Simulation summary

compound & case & method & Voronoi spin population of the atom [electrons] \\
\hline
c-silicon & substitutional silver impurity, charge -2, spin 1/2, about C1 symmetry, nucleus: Si with 4 Si at 2.36 to 2.37 Å, 7.64 Å from the atom with the most spin & r²SCAN on HSE06 geometries & 0.029 \\